Calculated properties

Ti<sub>2</sub>HfCN<sub>2</sub> [P3m1] | PBEsol | lowest Γ-point phonon frequency excluding acoustic modes (imaginary reported as negative) 143.3 cm⁻¹ | phonon-limited in-plane resistivity ρ<sub>ab</sub> at 300 K 20.92 uOhm cm | phonon-limited electrical resistivity ρ<sub>c</sub> at 300 K 20.87 uOhm cm | electron-phonon coupling strength λ 0.620 | electronic mean free path ℓ at 300 K 4.711 nm
NaTl-type GaLi, -1% biaxial strain in the (001) plane | PBEsol (remark: doubtful) | ρ(300 K) 35.7 uOhm cm
YP [Fm-3m] | PBEsol | Poisson's ratio (Voigt–Reuss–Hill average) 0.224 | aggregate compressional wave velocity V<sub>P</sub> 6.205 km s⁻¹ | polycrystalline transverse sound velocity 3.700 km s⁻¹ | elastic-constant Debye temperature T<sub>D</sub> 435.3 K
fcc NbH<sub>2</sub>, -2.4% uniaxial strain along [001] | r2SCAN | lowest Γ-point phonon frequency excluding acoustic modes (imaginary reported as negative) 1054 cm⁻¹ | phonon-limited in-plane resistivity ρ<sub>ab</sub> at 300 K 12.58 uOhm cm | phonon-limited electrical resistivity ρ<sub>c</sub> at 300 K 15.38 uOhm cm | electron-phonon coupling strength λ 0.472 | electronic mean free path ℓ at 300 K 6.577 nm